First-principles data

We ran PBEsol on intermetallic Hf2CrMn (#225) (-3% axial strain in the [111] direction) and found that its near-Fermi-level density of states (DOS, window half-width ≈ 0.2 eV) is 1.127 states/eV per atom, its Fermi-surface average of v_F is 3.395 10⁵ m/s, its electron spin polarization in an energy window around E_F is -67.00 %, its largest single-site spin moment (m_max) is 1.677 μB, its ΔE vs. the undeformed cell is 7.465 meV/atom and its uniaxial tensile stress (negative in compression) is -4.864 GPa.

We ran r²SCAN+D3(BJ) on intermetallic La3Ru2Al3 (#12) and found that its near-Fermi-level density of states (DOS, window half-width ≈ 0.2 eV) is 0.521 states/eV per atom.

When sodium iridium fluoride (Na2IrF6) (#162) (under 5 GPa) is calculated with rev-vdW-DF2, the near-Fermi-level density of states (DOS, window half-width ≈ 0.2 eV) is 0.828 states/eV per atom, the electron spin polarization in an energy window around E_F is -97.15 % and the largest single-site spin moment (m_max) is 0.693 μB.

When a sheet of NbS2 (+1% uniaxial strain in its plane, at right angles to a shortest lattice vector) is calculated with r²SCAN, the near-Fermi-level density of states (DOS, window half-width ≈ 0.2 eV) is 0.634 states/eV per atom, the ΔE vs. the undeformed cell is 0.704 meV/atom and the uniaxial membrane stress (negative in compression) is 0.828 N/m.

We ran r²SCAN on La2Cr2CSi2 (I4/mmm) and found that its near-Fermi-level density of states (DOS, window half-width ≈ 0.2 eV) is 0.679 states/eV per atom.

When GeTe (#139) is calculated with r²SCAN+rVV10, the near-Fermi-level density of states (DOS, window half-width ≈ 0.2 eV) is 0.211 states/eV per atom and the Fermi-surface average of v_F is 8.149 10⁵ m/s.

We ran LAK on CoNiS3 (R-3) and found that its near-Fermi-level density of states (DOS, window half-width ≈ 0.2 eV) is 0.698 states/eV per atom.

When iron zinc silicide (Fe2ZnSi) (#123) is calculated with LDA (VWN), the near-Fermi-level density of states (DOS, window half-width ≈ 0.2 eV) is 0.928 states/eV per atom, the Fermi-surface average of v_F is 2.795 10⁵ m/s, the electron spin polarization in an energy window around E_F is -62.23 % and the largest single-site spin moment (m_max) is 0.681 μB.

We ran PBEsol on intermetallic Ni2AuAl (#123) and found that its near-Fermi-level density of states (DOS, window half-width ≈ 0.2 eV) is 0.520 states/eV per atom and its Fermi-surface average of v_F is 4.758 10⁵ m/s.

When Gd2SbO2 (#139) is calculated with r²SCAN, the near-Fermi-level density of states (DOS, window half-width ≈ 0.2 eV) is 0.134 states/eV per atom, the electron spin polarization in an energy window around E_F is -2.24 % and the largest single-site spin moment (m_max) is 6.754 μB.

We ran PBEsol on TaAu2Pd (Pmmn) and found that its near-Fermi-level density of states (DOS, window half-width ≈ 0.2 eV) is 0.529 states/eV per atom.

When intermetallic LaIrAl (#189) is calculated with optPBE-vdW, the near-Fermi-level density of states (DOS, window half-width ≈ 0.2 eV) is 0.713 states/eV per atom.

When La5As4Bi (#139) (-2% axial strain in the [110] direction) is calculated with r²SCAN, the near-Fermi-level density of states (DOS, window half-width ≈ 0.2 eV) is 0.056 states/eV per atom, the ΔE vs. the undeformed cell is 6.025 meV/atom and the uniaxial tensile stress (negative in compression) is -3.208 GPa.

We ran rev-vdW-DF2 on Sn3Se5Te (#8) and found that its near-Fermi-level density of states (DOS, window half-width ≈ 0.2 eV) is 0.514 states/eV per atom.

When rutile VO2 (P42/mnm) (-1.5% uniaxial strain along [110]) is calculated with MN15-L, the near-Fermi-level density of states (DOS, window half-width ≈ 0.2 eV) is 0.418 states/eV per atom, the electron spin polarization in an energy window around E_F is 100 % and the largest single-site spin moment (m_max) is 1.265 μB.

We ran WC on intermetallic Ag4CuAl5 (#123) (with the lattice vectors of Rh4CuAl5) and found that its near-Fermi-level density of states (DOS, window half-width ≈ 0.2 eV) is 0.316 states/eV per atom.

When Nb3Ru4In (R-3m) (+1.5% biaxial strain in the (0001) plane) is calculated with HSE06, the near-Fermi-level density of states (DOS, window half-width ≈ 0.2 eV) is 0.739 states/eV per atom, the ΔE vs. the undeformed cell is 9.123 meV/atom and the average in-plane stress (σ_xx + σ_yy)/2 (tensile > 0) is 5.826 GPa.

We ran LDA on aluminum boride (AlB2) (#191) (-2% axial strain in the [1-100] direction) and found that its near-Fermi-level density of states (DOS, window half-width ≈ 0.2 eV) is 0.122 states/eV per atom, its ΔE vs. the undeformed cell is 6.327 meV/atom and its uniaxial tensile stress (negative in compression) is -12.02 GPa.

When α-VSr2O4 (#139) is calculated with PBEsol+SOC, the near-Fermi-level density of states (DOS, window half-width ≈ 0.2 eV) is 0.323 states/eV per atom, the largest single-site spin moment (m_max) is 0.770 μB and the largest absolute orbital contribution to an atom's magnetic moment is 0.022 μB.

When zirconium molybdenum silicide (Zr2MoSi2) (#127) (under +5.4% shear between [110] and [001]) is calculated with BEEF-vdW, the near-Fermi-level density of states (DOS, window half-width ≈ 0.2 eV) is 0.378 states/eV per atom, the ΔE vs. the undeformed cell is 21.18 meV/atom and the stress in shear is 7.262 GPa.

We ran vdW-DF2 on niobium gold carbide (Nb2AuC) (#194) (biaxially strained by +3% in the (11-20) plane) and found that its near-Fermi-level density of states (DOS, window half-width ≈ 0.2 eV) is 0.569 states/eV per atom.

We ran HSE06 on intermetallic YNiAl4Ga2 (#166) and found that its near-Fermi-level density of states (DOS, window half-width ≈ 0.2 eV) is 0.339 states/eV per atom.

When intermetallic URuIn5 (#123) is calculated with PBEsol (remark: not the ground state), the near-Fermi-level density of states (DOS, window half-width ≈ 0.2 eV) is 1.188 states/eV per atom, the electron spin polarization in an energy window around E_F is 52.23 %, the Hill-averaged shear modulus G_H is 49.47 GPa, the aggregate Young's modulus Y (VRH) is 126.0 GPa, the second-order elastic constant C11 is 160.4 GPa and the second-order elastic constant C12 is 43.41 GPa.

We ran BLYP on intermetallic IrRhNiAg (#35) and found that its near-Fermi-level density of states (DOS, window half-width ≈ 0.2 eV) is 1.451 states/eV per atom, its Fermi-surface average of v_F is 2.912 10⁵ m/s, its electron spin polarization in an energy window around E_F is -17.39 % and its largest single-site spin moment (m_max) is 0.571 μB.

We ran vdW-DF-C09 on intermetallic FeCoNi2 (#25) and found that its near-Fermi-level density of states (DOS, window half-width ≈ 0.2 eV) is 0.736 states/eV per atom, its electron spin polarization in an energy window around E_F is -52.83 % and its largest single-site spin moment (m_max) is 2.654 μB.

We ran PBEsol on intermetallic NbMoIr6 (#187) and found that its near-Fermi-level density of states (DOS, window half-width ≈ 0.2 eV) is 0.478 states/eV per atom.

We ran HSE06 on intermetallic CoAu3 (#221) (with the lattice vectors of CoPt3) (remark: doubtful: the run may have ended in a false, metastable or unconverged electronic or spin state) and found that its near-Fermi-level density of states (DOS, window half-width ≈ 0.2 eV) is 0.508 states/eV per atom, its electron spin polarization in an energy window around E_F is -53.36 %, its Hill-averaged shear modulus G_H is 1.14 GPa, its aggregate Young's modulus Y (VRH) is 3.43 GPa, its second-order elastic constant C11 is 272.5 GPa and its second-order elastic constant C12 is 269.9 GPa.

We ran optB88-vdW on TaPt3 (Pm-3m) (-1% biaxial strain in the (110) plane) and found that its near-Fermi-level density of states (DOS, window half-width ≈ 0.2 eV) is 1.279 states/eV per atom and its Fermi-surface average of v_F is 2.505 10⁵ m/s.

When titanium selenide (TiSe) (#62) (-1.6% axial strain in the [001] direction) is calculated with TM, the near-Fermi-level density of states (DOS, window half-width ≈ 0.2 eV) is 0.553 states/eV per atom.

When full-Heusler PbPd2Sc is calculated with r²SCAN, the near-Fermi-level density of states (DOS, window half-width ≈ 0.2 eV) is 0.460 states/eV per atom and the Fermi-surface average of v_F is 5.682 10⁵ m/s.

When HfRu6Sn (P4/mmm) is calculated with mBEEF, the near-Fermi-level density of states (DOS, window half-width ≈ 0.2 eV) is 1.274 states/eV per atom.

When intermetallic CaAuGa3 (#107) is calculated with vdW-DF3-opt2, the near-Fermi-level density of states (DOS, window half-width ≈ 0.2 eV) is 0.363 states/eV per atom.